When the etch step *OH + *OH → *O + H2O(g) (H2O forming from OH and a neighbouring OH; once the site has reacted with 2 HCl) on clean (-111) facet of m-ZrO2 (1.33 nm² cell) is calculated with rev-vdW-DF2//r2SCAN+rVV10 (remark: not checked against measurements; the initial surface may have a lower form), the Ea is 1.45 eV and the transition-state energy relative to the adsorbed products is 0.71 eV. We ran r²SCAN on S at a vacancy trap site in Ti in P6_3/mmc (S next to 10 Ti) (remark: not checked against measurements) and found that its binding energy Eb between the vacancy and the S interstitial (zero-point vibrations omitted, positive if binding is favourable) is 1.46 eV and its Eb of interstitial S to the vacancy (with ZPE, Eb > 0 for attraction) is 1.49 eV. We ran r2SCAN+rVV10 on polar orthorhombic (Pca21) HfO2 with Cr on 12.5% of the cation sites and compensating vacancies on 3.12% of the O sites (stress-free, one quasi-random Hf28Cr4O62 cell) and found that its average polar distortion amplitude per anion, measured from the fluorite positions is 0.247 Å. When the reaction NiCp(NO)* → Ni(Cp)* + NO* on Ni-terminated δ-Ni2Si(100) (axes b < a < c) precovered with 2.9 N(CH3)2 per nm² (1.05 nm² cell) is calculated with RPBE//rev-vdW-DF2 (remark: the layer rearranges into a higher form than its reference, and a lower one may exist; an adsorbate's ring lies on the surface, and has nearly left its metal; the barrier may be too high, as the path starts above the reactants' lowest state), the intrinsic activation energy of the surface step, from the adsorbed reactant is 1.07 eV.